Calculated properties

1. SbSeCl [P3m1], sheet, 1 layer: rVV10 cleavage energy 0.3 J m⁻²
2. HfS2SnTe2 [P2/m], two-dimensional crystal, 2 layers: rev-vdW-DF2 cleavage energy 0.3 J m⁻²
3. W2S3Te [P2/m], sheet, 3 layers: rev-vdW-DF2 cleavage energy 0.4 J m⁻²
4. AsBrCdHg [Pmma], two-dimensional crystal, 1 layer: r2SCAN+D3(BJ) cleavage energy 0.4 J m⁻²
5. ordered Sb2S0.5Te2.5 [Cm], two-dimensional crystal, 3 layers: SevenNet-0+D3(BJ) (machine-learned potential) cleavage energy 0.4 J m⁻²
6. ordered GaSe0.5S0.5 [P2/m], two-dimensional crystal, 1 layer: r2SCAN+D4 cleavage energy 0.2 J m⁻²
7. Hf3S2Se6Ti [C2], two-dimensional crystal, 2 layers: HSE06+D3 cleavage energy 0.3 J m⁻²
8. As2STe2 [R-3m], two-dimensional crystal, 2 layers: r2SCAN+D3(BJ) cleavage energy 0.4 J m⁻²
9. HfS2 [R-3m], sheet, 2 layers: optB88-vdW cleavage energy 0.4 J m⁻²
10. Pt2S3Se3Ta [Cm], two-dimensional crystal, 2 layers: r2SCAN+D3(BJ) cleavage energy 0.5 J m⁻²
11. Cl2PtTe [P-1], two-dimensional crystal, 4 layers: rVV10 cleavage energy 0.4 J m⁻²
12. Hf3S6Se2Ti [Cm], two-dimensional crystal, 1 layer: HSE06+D3 cleavage energy 0.2 J m⁻²